* reaction Rh(cyclo[CCH2CH2CHCHCH2CH2CH])(Cp)* → Rh(Cp)* + cyclo[CCH2CH2CHCHCH2CH2CH]* on Rh(211): optB88-vdW//rev-vdW-DF2 (remark: the same calculation in rev-vdW-DF2 missed its lab check; the barrier may be far too high, as the path may not begin at the reactant's lowest pose; only an estimate, as no saddle converged) transition-state energy relative to the adsorbed reactant 1.39 eV
* TiSi2 (space group Fddd), Pd migration by the vacancy mechanism, on Si's site, paired with a vacancy of Si, axes a < b < c: DFT-r2SCAN (remark: this method missed its lab check; an upper bound) extrinsic diffusion activation energy (fixed vacancy concentration) 0.35 eV
* layered hexagonal (held flat) GaN with B on 8.33% of the cation sites, stress-free, one quasi-random Ga44B4N48 cell: HSE06 on r2SCAN+rVV10 geometries (remark: not checked against measurements) highest occupied level relative to that of the wurtzite phase, aligned at the anions 0.10 eV, CBM relative to wurtzite CBM (aligned at the anions) -0.20 eV
* amorphous mixed oxide of indium, gallium and zinc in the atomic proportions 5:1:3, O atom (bonded to 3 In; 1.78 Å from the defect) at interstitial H (charge -1; as a hydroxyl; nearest metals Zn at 2.3 Å, Zn at 2.6 Å, Zn at 2.6 Å, In at 2.7 Å and Ga at 3.0 Å): DFT-r2SCAN (remark: not checked against measurements; a learned potential made the glass; it may ionize in a larger cell; metals trap two of the electrons, and in HSE06 such forms are almost never as stable as charge +1; without the cell's charged background, about 0.2 eV higher per unit of positive charge; with the core hole its sign may differ) ΔE_B(O 1s, initial state) with respect to the pristine-film O average -0.64 eV, change in the atom's initial-state O 1s binding energy on introducing the defect 0.16 eV
* beta-HNiZr (space group Cmcm), r2SCAN-optimized geometry with lattice parameters a < c < b: HSE06 + Boltzmann transport with a constant mean free path (remark: the same calculation in r2SCAN missed its lab check; so anisotropic that a polycrystal's value can lie far from the mean) Hall carrier density at 295 K from the absolute value of the average Hall coefficient 8.68 ×10²² cm⁻³, Hall mobility at 295 K divided by the mean free path in nm 0.669 cm2/V·s
* D513 Ni2Al3(11-20) / 7.4 O atoms per nm² / D513 Ni2Al3(11-20) junction, lower layer first, close-packed rows parallel: PBEsol + Landauer transport (remark: the same calculation in r2SCAN missed its lab check on sharp joins of pure metals; an idealized interface; a lower structure may exist) areal resistance 2.75 fΩ m², average reflection probability R 61.9 %, G/A (Landauer) 0.2255 ×10¹⁵ S/m²
* bare Si(100) slab with p(2×2) dimer buckling, C atom (in C4H10Al; bonded to 2 H, C and Al; one of 2 alike) of reacted AlEt3 (split into C4H10Al (on Si) and C2H5 (on Si)), areal coverage of 0.85 per square nanometer: r2SCAN ΔSCF on r2SCAN+rVV10 geometries (remark: its lab check passed, but had no case like this; other products may be lower) binding energy E_b of the carbon 1s level with respect to the vacuum level of the surface without adsorbates (calibrated to one measured line) 288.12 eV
* a-InGaZnO4 (cooling rate 270 K/ps), O atom (bonded to 1 In, 1 Ga and 1 Zn; 2.77 Å from the defect) at an O vacancy (charge 0; the missing O was bonded to 1 In, 1 Ga and 2 Zn; nearest metals Ga at 1.7 Å, In at 1.8 Å, Zn at 2.5 Å, Zn at 2.6 Å and Ga at 3.4 Å): HSE06 on r2SCAN geometries (remark: such values missed their lab check; a learned potential made the glass) nuclear quadrupole coupling constant C_Q of ¹⁷O 5.72 MHz